Computed values

We ran DFT (PBEsol) on Sr4SbTe2Cl in I4/mmm (+2.4% biaxial strain in the (100) plane) (remark: doubtful) and found that its average high-frequency dielectric constant is 6.365 and its isotropically averaged refractive index n(λ → ∞) is 2.523.
We ran DFT (r2SCAN) on PtAuAg2 in P4mm and found that its electron-phonon resistivity at 300 K is 4.0 μΩ cm.